Calculated properties

According to r2SCAN+SOC, AuCuIn₄ in No. 123 has a density of electronic states g(E) within roughly 0.4 eV on either side of the Fermi level of 0.294 states/eV per atom. According to HSE06 hybrid DFT, CrAl in No. 129 has a density of electronic states g(E) within roughly 0.4 eV on either side of the Fermi level of 0.317 states/eV per atom.